Computed values

With DFT-PBEsol, we obtain for TaSi3C4 [No. 156] (remark: without LO-TO splitting) a highest phonon wavenumber at q = 0 (without LO–TO splitting) of 836 1/cm.
With MACE-MPA-0 (machine-learned potential), we obtain for YAlO3 [P21/m] (remark: without LO-TO splitting) a highest phonon wavenumber at q = 0 (without LO–TO splitting) of 731 1/cm.
Calculations on SnAgY [No. 216] with DFT-PBEsol (remark: without LO-TO splitting) yield a highest phonon wavenumber at q = 0 (without LO–TO splitting) of 169 1/cm.
With HISS, we obtain for RhSrNaF6 [No. 149] (remark: without LO-TO splitting) a highest phonon wavenumber at q = 0 (without LO–TO splitting) of 566 1/cm.
With HSEsol, we obtain for PdPtTa2 [No. 65] ((001) biaxial strain, ε = +0.5%) (remark: without LO-TO splitting) a highest phonon wavenumber at q = 0 (without LO–TO splitting) of 210 1/cm.
With DFT (r2SCAN), we obtain for GePb3 [No. 122] (remark: without LO-TO splitting) a highest phonon wavenumber at q = 0 (without LO–TO splitting) of 175 1/cm.
Calculations on AgTiB [No. 63] ((100) biaxial strain, ε = -1.2%) with MACE-MPA-0 (machine-learned potential) (remark: without LO-TO splitting) yield a highest phonon wavenumber at q = 0 (without LO–TO splitting) of 805 1/cm.
Calculations on ZrMnPt [P4/nmm] with DFT (r2SCAN) (remark: not the ground state; without LO-TO splitting) yield a highest phonon wavenumber at q = 0 (without LO–TO splitting) of 240 1/cm.
Calculations on Al2GaInSb2As2 [No. 8] (uniaxially strained by +2.4% along [010]) with DFT (r2SCAN) (remark: without LO-TO splitting) yield a highest phonon wavenumber at q = 0 (without LO–TO splitting) of 335 1/cm.
Calculations on Sr4AsI5 [C2/m] with hybrid DFT (HSE06) (remark: without LO-TO splitting) yield a highest phonon wavenumber at q = 0 (without LO–TO splitting) of 157 1/cm.
With EAM (force field), we obtain for TaPt [Cmcm] (remark: without LO-TO splitting) a highest phonon wavenumber at q = 0 (without LO–TO splitting) of 142 1/cm.
With DFT-PBEsol, we obtain for V2HfN [No. 129] (using the HfTa2N cell parameters) (remark: without LO-TO splitting) a highest phonon wavenumber at q = 0 (without LO–TO splitting) of 436 1/cm.
Calculations on SnZr2S5Te [No. 1] with r²SCAN+D3(BJ) (remark: without LO-TO splitting) yield a highest phonon wavenumber at q = 0 (without LO–TO splitting) of 325 1/cm.
With MACE-MPA-0+D3(BJ) (machine-learned potential), we obtain for Sr4PBiO [I4mm] (remark: without LO-TO splitting) a highest phonon wavenumber at q = 0 (without LO–TO splitting) of 302 1/cm.
With DFT (r2SCAN), we obtain for Zr2Ta2GeSi [No. 99] (remark: without LO-TO splitting) a highest phonon wavenumber at q = 0 (without LO–TO splitting) of 382 1/cm.
With LDA+U, we obtain for TiLi2N2 [No. 164] (uniaxially strained by +2.4% along [1-100]) (remark: without LO-TO splitting) a highest phonon wavenumber at q = 0 (without LO–TO splitting) of 689 1/cm.
Calculations on PbCd2SSe2 [P3m1] with DFT (r2SCAN) (remark: without LO-TO splitting) yield a highest phonon wavenumber at q = 0 (without LO–TO splitting) of 221 1/cm.
Calculations on Zr2In2N [R-3m] with DFT-PBEsol (remark: without LO-TO splitting) yield a highest phonon wavenumber at q = 0 (without LO–TO splitting) of 530 1/cm.
With MACE-MPA-0 (machine-learned potential), we obtain for CsSbTeO6 [No. 149] (remark: without LO-TO splitting) a highest phonon wavenumber at q = 0 (without LO–TO splitting) of 647 1/cm.
With DFT-PBEsol, we obtain for HfZr2C3 [P3m1] (+0.8% biaxial strain in the (0001) plane) (remark: without LO-TO splitting) a highest phonon wavenumber at q = 0 (without LO–TO splitting) of 656 1/cm.
Calculations on Pb2Cd2SSe2Te [No. 38] with DFT-PBEsol (remark: without LO-TO splitting) yield a highest phonon wavenumber at q = 0 (without LO–TO splitting) of 240 1/cm.
With DFT-PBEsol, we obtain for Rh2Ti2SbAs [No. 115] (remark: without LO-TO splitting) a highest phonon wavenumber at q = 0 (without LO–TO splitting) of 290 1/cm.
Calculations on AgKTe [No. 194] with SevenNet-l3i5 (machine-learned potential) (remark: without LO-TO splitting) yield a highest phonon wavenumber at q = 0 (without LO–TO splitting) of 134 1/cm.
With rVV10, we obtain for TiHf2S3Se3 [No. 146] (remark: without LO-TO splitting) a highest phonon wavenumber at q = 0 (without LO–TO splitting) of 303 1/cm.